Simulation summary

PET-OMat-S (machine-learned potential) run on trigonal HfZrSe2Te2 [P-3m1], point defect In_Hf, 1 in 4 (remark: doubtful: it includes the strain energy of another functional's geometry) finished: ΔE_sub = 2.59 eV
PBE+D3 run on monoclinic ordered K0.2Na0.8Cl [C2/m], point defect Cd_Na (site 1 of 2), 1 in 12 (remark: doubtful: it includes the strain energy of another functional's geometry) finished: ΔE_sub = 3.21 eV
SevenNet-0 (machine-learned potential) run on HfSe2 [P-3m1], Zr substituting for Hf, under -1.5% of biaxial strain in the (0001) plane, 1 in 9 (remark: doubtful: it includes the strain energy of another functional's geometry) finished: ΔE_sub = 0.12 eV
PBEsol run on tetragonal ordered Ge0.5Si2.5N4 [I-4], point defect S_N (next to 1 Ge and 2 Si), 1 in 16 finished: ΔE_sub = 4.47 eV
PBEsol run on Co2ZrSi2 [I4/mmm], Hf substituting for Zr, 1 in 5 finished: ΔE_sub = 0.27 eV
r²SCAN run on SnSi5Ge6 [P3m1], Bi substituting for Sn, 1 in 4 finished: ΔE_sub = 1.02 eV
vdW-DF-cx run on Ga3NPAs [P3m1], Se substituting for As, 1 in 4 (remark: doubtful: it includes the strain energy of another functional's geometry) finished: ΔE_sub = -0.54 eV
PBEsol run on AuCdSn2 [P-3m1], In substituting for Cd, 1 in 9 finished: ΔE_sub = 0.02 eV
PET-OMat-S (machine-learned potential) run on hexagonal TaMoS2Se2 [P-6m2], point defect Re_Ta, 1 in 4 (remark: doubtful: it includes the strain energy of another functional's geometry) finished: ΔE_sub = 1.06 eV
vdW-DF2 run on Zn2SSe [P-4m2], Al substituting for Zn (next to 4 S), 1 in 16 (remark: doubtful: it includes the strain energy of another functional's geometry) finished: ΔE_sub = 0.22 eV
PBEsol run on monoclinic In5AlP4As2 [Cm], point defect Pb_In (site 5 of 5), 1 in 15 (remark: doubtful: it includes the strain energy of another functional's geometry) finished: ΔE_sub = 1.32 eV
PET-OMat-S (machine-learned potential) run on Cs2S3 [Cc], P substituting for S (4-fold site), 1 in 18 finished: ΔE_sub = 0.04 eV
PET-OMAD-S (machine-learned potential) run on cubic Cu4OSe [P-43m], point defect Bi_Se, 1 in 4 finished: ΔE_sub = 1.31 eV
PET-OMAD-S (machine-learned potential) run on TiGeSi [Fdd2], Ga substituting for Si, 1 in 12 finished: ΔE_sub = 0.38 eV
MACE-MPA-0 (machine-learned potential) run on orthorhombic MgInAl2Si2 [Pmn21], point defect Ge_Si (next to 4 Al, 2 In and 3 Mg), 1 in 8 finished: ΔE_sub = -0.18 eV
PBEsol run on ZrN [P63/mmc], Nb substituting for Zr, 1 in 18 finished: ΔE_sub = 1.25 eV